First-principles data

## Al2B2PSbAs2 (space group P1)
PET-MAD-S 1.6 (machine-learned potential) results
volume: 19 A^3/atom

## Ag8In2Mg (space group C2/m)
PET-OMat-S (machine-learned potential) results
volume: 19 A^3/atom

## Al4As3GaP2 (space group R3m)
HSE06 results
volume: 22 A^3/atom

## AsAuSn (space group P3m1)
PBEsol results
volume: 21 A^3/atom